Computed values

Within r²SCAN+rVV10, ordered YTe0.25Se0.75 in Pm-3m is found to have a mean Bader charge (Y) of 1.66 e, a mean Bader charge (Te) of -1.69 e and a mean Bader charge (Se) of -1.65 e.
Within r2SCAN meta-GGA, In1 Mg4 Pt15 in P4/mmm is found to have an electrons per atom (filled shells, Pt 5d) of 9.0, a band centre from the Fermi level (filled shells, Pt 5d) of -3.28 eV, an electrons per atom (filled shells, In 5s) of 1.2, a band centre from the Fermi level (filled shells, In 5s) of -6.29 eV, an electrons per atom (filled shells, In 5p) of 2.1 and a band centre from the Fermi level (filled shells, In 5p) of -4.73 eV.